Simulation summary

| Formula | Space group | Case | Theory | Remark | Result |
|---|---|---|---|---|---|
| Al2B2N3Sb | P3m1, #156 | - | PBE+D3(BJ) | - | density 4.502 g/cm³; mean distance to the nearest neighbour 1.792 Å; lattice constant a 2.836 Å; lattice constant c 12.68 Å; mean distance from the Sb site to its first shell of neighbours 2.704 Å |
| Mo3Zr2N5 | R-3m | - | LDA | - | density 8.645 g/cm³; mean distance to the nearest neighbour 2.161 Å; lattice constant a 3.114 Å; lattice constant c 37.08 Å; mean distance from the Mo site to its 6 nearest neighbours 2.163 Å |
| Sn7C | P-43m, #215 | - | PBEsol | - | density 5.978 g/cm³; mean distance to the nearest neighbour 2.488 Å; lattice constant a 6.164 Å; mean distance from the Sn site to its first shell of neighbours 2.686 Å |
| BaSnHf2O6 | P4/mmm, #123 | - | PBEsol | - | density 8.329 g/cm³; mean distance to the nearest neighbour 2.232 Å; lattice constant a 4.135 Å; lattice constant c 8.266 Å; mean distance from the Hf site to its 6 nearest neighbours 2.067 Å |
| Tl3BiCl6 | Fm-3m, #225 | - | r²SCAN | - | density 4.773 g/cm³; mean distance to the nearest neighbour 2.976 Å; lattice constant a 11.29 Å; mean distance from the Tl site to its first shell of neighbours 3.788 Å |
| CoTiAl2 | R3m | - | PBEsol | - | density 4.605 g/cm³; mean distance to the nearest neighbour 2.530 Å; lattice constant a 2.843 Å; lattice constant c 24.85 Å; mean distance from the Ti site to its 12 nearest neighbours 2.729 Å |
| RuSi2 | Fm-3m, #225 | - | LDA | - | density 5.916 g/cm³; mean distance to the nearest neighbour 2.429 Å; lattice constant a 5.610 Å; mean distance from the Ru site to its 8 nearest neighbours 2.429 Å |
| AgCuTa2S6 | Cmmm, #65 | - | r²SCAN | - | density 6.079 g/cm³; mean distance to the nearest neighbour 2.462 Å; lattice constant a 9.222 Å; lattice constant b 9.249 Å; lattice constant c 4.647 Å; mean distance from the Cu site to its 4 nearest neighbours 2.730 Å |
| Ta3VC4 | Cmmm, #65 | - | PBEsol | - | density 12.68 g/cm³; mean distance to the nearest neighbour 2.176 Å |
| NaCl-type terbium monoarsenide | - | uniaxially strained by +0.5% along [110] | PBEsol | - | density 8.111 g/cm³; mean distance to the nearest neighbour 2.879 Å; shortest distance from As to its first shell of neighbours 2.879 Å; longest distance from As to its first shell of neighbours 2.884 Å; mean transverse strain -0.128 % |
| ZnGeN2 (zinc germanium dinitride) | P3m1, #156 | - | PBEsol | - | density 5.968 g/cm³; mean distance to the nearest neighbour 1.881 Å; lattice constant a 3.175 Å; lattice constant c 5.291 Å |
| Ba2SbVO6 | Fm-3m | - | PBEsol | - | density 6.829 g/cm³; mean distance to the nearest neighbour 2.184 Å; lattice constant a 8.085 Å; mean distance from the Sb site to its 6 nearest neighbours 2.013 Å |
| InBN2 | R3m, #160 | - | PBE | - | density 5.933 g/cm³; mean distance to the nearest neighbour 1.748 Å; lattice constant a 3.088 Å; lattice constant c 31.24 Å; mean distance from the B site to its 4 nearest neighbours 1.766 Å |
| Fe3PtSeTe3 | P3m1, #156 | - | PBEsol | doubtful | density 9.678 g/cm³; mean distance to the nearest neighbour 2.541 Å; lattice constant a 3.995 Å; mean distance from the Fe site to its 8 nearest neighbours 2.590 Å |
| CsRbZrI6 | F-43m, #216 | - | PBEsol | - | density 4.690 g/cm³; mean distance to the nearest neighbour 3.116 Å; lattice constant a 11.49 Å; mean distance from the Zr site to its 6 nearest neighbours 2.846 Å |
| ordered FeSe0.5S0.5 | Pmc21, #26 | - | PBEsol | - | density 7.209 g/cm³; mean distance to the nearest neighbour 2.185 Å; lattice constant a 3.310 Å; lattice constant b 5.949 Å; lattice constant c 5.211 Å; mean distance from the Fe site to its first shell of neighbours 2.427 Å |